S-site As in free-standing 2H-MoS2 single layer / r2SCAN+rVV10 (remark: a lower bound, as the guest's own compounds aren't counted; not checked against measurements) / formation energy when neutral (Mo-rich, with As from solid As): 0.87 eV / formation energy when neutral (S-rich, with As from solid As): 2.25 eV